r2SCAN meta-GGA gives cubic NbAg (Pm-3m, #221) a ΔE_mix vs. Im-3m Nb and Im-3m Ag of 550.2 meV/atom.